Computed values

With DFT-r2SCAN, we obtain for Li2Sn in Fm-3m (on the lattice of Mg2Sn) a DOS near EF (about ±0.2 eV) of 0.697 states/eV per atom and a ⟨vF⟩ of 6.224 10⁵ m/s.

With DFT-PBEsol, we obtain for CuPt-ordered GaP₀.₅As₀.₅ a calculated direct band gap of 0.715 eV. As measured, GaP0.5As0.5 (alloy, F-43m) has a smallest direct gap of 2.04 eV (polycrystal, 1e+17 carriers per cm³, 300 K, electroreflectance).

With DFT (LDA), we obtain for Cd₂La in P6/mmm a DOS near EF (about ±0.2 eV) of 0.647 states/eV per atom and a ⟨vF⟩ of 5.144 10⁵ m/s.

Calculations on GaCl2 in Pnna with DFT-PBEsol yield a longest Cl–X distance (X = first-shell neighbor) of 2.192 angstrom.

Calculations on KLaO₂ in R3̄m (ε_biax = +3.6% in the (101̄0) plane, all other strains zero) with DFT (LDA) yield a lowest zone-center optical phonon frequency (negative if imaginary) of 70.11 cm⁻¹.

Calculations on CoCu₃ in I4/mmm with DFT-PBEsol yield a formation energy from the elements of 0.18 eV/atom.

With PET-OMat-S (machine-learned potential), we obtain for BaP₂Pb₂ in P3̄m1 a formation energy from the elements of -0.49 eV/atom.

Calculations on Fe₈O₁₇Sr₄V in C2 with DFT-r2SCAN yield a net magnetic moment μ of 0.57 μB per atom.

With optB86b-vdW, we obtain for a two-dimensional structure of Cl₆FeTi (remark: doubtful: it includes the strain energy of another functional's geometry) a formation energy from the elements of -1.35 eV/atom.

Calculations on PtZnGe2 in P-3m1 with PET-OMAD-S (machine-learned potential) yield a lowest zone-center optical phonon frequency (negative if imaginary) of 53.55 cm⁻¹.

With PBE+D3(BJ), we obtain for ordered Zr₀.₅Ti₀.₅Se₂ in P2/m (+2.4% (100) biaxial strain) a DOS near EF (about ±0.2 eV) of 0.182 states/eV per atom, a total energy per atom referenced to zero strain of 9.492 meV/atom and a mean in-plane stress σ∥ (positive = tensile) of 2.843 GPa.

Calculations on Cl₂K₅PS₄ in Amm2 with LAK yield a formation energy from the elements of -1.54 eV/atom.